First-principles data

clean (100) surface of TiN, reaction SiH3(nBu) → SiH2(nBu)* + H* (SiH3(nBu) = butylsilane), 1.16 nm² surface unit cell / RPBE//r2SCAN+rVV10 (remark: r2SCAN+rVV10 missed its lab check on barriers) / reaction barrier from the adsorbed state: 0.79 eV / transition-state level, with the zero of energy at the separated reactants: 1.32 eV
H-terminated Si(111) (one H per surface Si atom), etch step (*Si)3Si• + CH2F2(g) → (*Si)3SiF + CH2F(g) (the dangling bond taking F from CH2F2), 1.15 nm² supercell / HSE06-D3(BJ)//r2SCAN+rVV10 with a CCSD(T) cluster correction (remark: this method missed its lab check on barriers; semilocal DFT tends to lower or remove radicals' barriers) / activation energy E_a with respect to the adsorbed reactant state: 1.43 eV / transition-state energy minus the sum of the isolated reactant energies: 1.28 eV / E(TS) − E(adsorbed products): 2.03 eV / effective activation energy E_a,eff (largest rise from any state to any subsequent state, desorption included): 1.43 eV
a-Si3N4 with 4.3 NH2/nm² and 4.3 NH/nm², reaction [C5H7O2]* + Hf(OtBu)4 → OtBu* + [C5H7O2]Hf(OtBu)3 (Hf(OtBu)4 = tetrakis(tert-butoxo)hafnium) at a full inhibitor layer of acetylacetone (enol) (bound by Hacac + NH2* → C5H7O2* + NH3; 3.4 per nm²), less one molecule per cell,, 1.16 nm² surface unit cell / ωB97M-V//r2SCAN+rVV10 (remark: not checked against measurements; crowded by its periodic images; from a constrained structure, not a true saddle; its edge-sharing tetrahedra may be unusually reactive; one patch of a glass that a learned potential made; the slab has a lower form) / reaction barrier from the adsorbed state: 4.85 eV
α-cristobalite SiO2(101) with 4.9 single silanols per nm², etch step (*O)3GeF + H2O(g) → (*O)2GeF(OH) + *OH (H2O breaking the Ge-O back bond; Ge in place of the reacting Si atom), 1.63 nm² cell / HSE06-D3(BJ)//r2SCAN+rVV10 (remark: r2SCAN+rVV10 missed its lab check on barriers; a higher saddle may lie on the way) / activation energy E_a with respect to the adsorbed reactant state: 1.44 eV / transition-state energy minus the sum of the isolated reactant energies: 0.77 eV / reverse activation energy: 0.76 eV
otherwise H-terminated Si(110), reaction PH3(g) → PH2* + H* (dissociative adsorption; PH2 goes to the Si atom and H to the Ge atom) at two bonded surface atoms (bare Si and bare Ge), surface cell area 1.25 nm² / HSE06-D3(BJ)//r2SCAN+rVV10 with a CCSD(T) cluster correction (remark: r2SCAN+rVV10 missed its lab check on barriers) / energy barrier measured from the adsorbed state: 0.92 eV / ΔE‡ measured from the infinitely separated reactants: -0.16 eV / reverse activation energy: 1.90 eV
fluorosilicate glass (SiOF) with 7% F (modelled as Si36F8O68), reaction Si-F + HF → Si-F + HF of one molecule with one Si-F bond, at the bond with the lowest transition state found / r2SCAN+rVV10 (remark: barely checked against measurements; the glass is a bond-switching model; probably about 0.2 eV too low, to judge by coupled cluster on molecules) / ΔE‡ relative to the molecule's lowest minimum beside the bond: 1.43 eV
(110) face of germanium capped with hydrogen atoms, reaction SiHCl3(g) + H* → SiHCl2* + HCl(g) (exchange with a surface group; the two bonds swap partners) at a surface Ge atom, surface cell area 1.36 nm² / HSE06-D3(BJ)//r2SCAN+rVV10 (remark: not checked against measurements) / energy barrier measured from the adsorbed state: 2.18 eV / ΔE‡ measured from the infinitely separated reactants: 1.79 eV / reverse activation barrier measured from the adsorbed final state: 1.65 eV / E_a,overall incl. desorption (largest energy increase from any state to a later one): 2.18 eV
otherwise H-covered 4H-SiC(000-1), reaction SiH2(g) + CH3* → CH2(SiH3)* (insertion in a surface bond) at a surface C atom, a neighbouring C bears H, 0.98 nm² cell / ωB97M-V//r2SCAN+rVV10 with a CCSD(T) cluster correction (remark: not checked against measurements) / energy barrier measured from the adsorbed state: 0.93 eV / reverse activation energy: 2.84 eV
amorphous Ta2O5 with 4.7 OH per nm², reaction C2H3O2* + H2 → AcOH + H* at a full inhibitor layer of acetic acid (bound by AcOH + OH* → C2H3O2* + H2O; 3.9 per nm²), 1.27 nm² cell / ωB97M-V//r2SCAN+rVV10 (remark: r2SCAN+rVV10 missed its lab check on layers' densities and losses; one patch of a glass that a learned potential made; the reference surface relaxed to a lower form; the slab has a lower form) / reaction barrier from the adsorbed state: 0.98 eV / transition-state level, with the zero of energy at the separated reactants: 0.87 eV / reaction energy with the products still adsorbed, referenced to the separated reactants: 0.80 eV / reaction energy between isolated reactants and isolated products: 1.86 eV / desorption energy E_des of the gas-phase product: 1.06 eV
OH-terminated amorphous TiO2 (4.1 OH nm⁻²), reaction C6H11O* + H* → C6H12O at a full inhibitor layer of 3-hexyne (bound by hexyne + H* → C6H11*; 2.7 per nm²), 1.46 nm² surface unit cell / ωB97M-V//r2SCAN+rVV10 (remark: r2SCAN+rVV10 missed its lab check on layers' densities and losses; one patch of a glass that a learned potential made) / reaction barrier: 0.87 eV / energy change of reaction, with the products still adsorbed: 0.62 eV / ΔE_rxn to the separated products: 2.22 eV / desorption energy E_des of the gas-phase product: 1.60 eV
fluorinated α-phase Al2O3(0001) with 15.3 F per square nanometre, ligand transfer F* + BBr3 → Br* + BFBr2, which hands Br to a top Al atom (originally bonded to 3 O and 3 F), surface unit cell of 1.37 nm² / RPBE//r2SCAN+rVV10 (remark: r2SCAN+rVV10 missed its lab check on barriers; a surface atom is also pulled from its site) / energy barrier from the adsorbed state: 2.80 eV / relative energy of the transition state, with the separated reactants as zero: 2.99 eV / reverse reaction barrier with the products still adsorbed: 1.33 eV / E_a,overall (largest rise from any state to a later one, incl. desorption): 2.99 eV
OH-terminated amorphous HfO2 (6.7 OH nm⁻²), reaction C3H9OSi* + H2O → C3H10OSi + OH* at a full inhibitor layer of (dimethylamino)trimethylsilane (bound by SiMe3(NMe2) + H* → SiC3H9* + C2H7N; 2.5 per nm²), 1.19 nm² surface unit cell / r2SCAN+rVV10 (remark: this method missed its lab check on layers' densities and losses; one patch of a glass that a learned potential made) / reaction barrier from the adsorbed state: 1.08 eV / transition-state level, with the zero of energy at the separated reactants: 0.07 eV / reaction energy with the products still adsorbed, referenced to the separated reactants: -0.19 eV / reaction energy between isolated reactants and isolated products: 0.47 eV / desorption energy E_des of the gas-phase product: 0.66 eV